BePbZn$_6$S$_8$ [No. 8], neutral point defect V$_\text{S}$ (site 3 of 8), supercell size: 32 atoms, reference: pure elements by hybrid DFT (HSE06) (remark: doubtful: it includes the strain energy of another functional's geometry) => formation energy 1.86 eV
SnGe$_5$Te$_6$ [No. 6], neutral point defect V$_\text{Te}$ (site 3 of 4), supercell size: 24 atoms, reference: pure elements by DFT (PBEsol) => formation energy 1.85 eV
BaMg$_3$Ga$_2$ [No. 2], neutral point defect V$_\text{Mg}$ (next to 4 Ga and 5 Mg), supercell size: 36 atoms, reference: pure elements by DFT (r2SCAN) => formation energy 1.40 eV
WMn$_2$Si [No. 123], neutral point defect Mn$_\text{Si}$, supercell size: 32 atoms, reference: pure elements by OFR2 (remark: doubtful: it includes the strain energy of another functional's geometry) => formation energy 0.65 eV
TaPt$_2$ [No. 71], neutral point defect H$_\text{i}$, 27-site supercell, μ_Ta at the Ta-rich limit by AM05 (remark: doubtful: it includes the strain energy of another functional's geometry) => formation energy 0.38 eV
Hf$_2$Zr$_2$C$_3$O [No. 166], neutral point defect V$_\text{Hf}$, supercell size: 32 atoms, reference: pure elements by DFT (r2SCAN) => formation energy 7.00 eV
Cu$_2$SiSe$_4$ [No. 121], neutral point defect Cu$_\text{Si}$, supercell size: 35 atoms, reference: pure elements by hybrid DFT (HSE06) (remark: doubtful: it includes the strain energy of another functional's geometry) => formation energy 2.71 eV
Pt7Ag [Fm-3m], neutral Pt vacancy (next to 2 Ag and 10 Pt), 32-atom cell, Ag-rich by hybrid DFT (HSE06) (remark: doubtful: it includes the strain energy of another functional's geometry) => formation energy 1.20 eV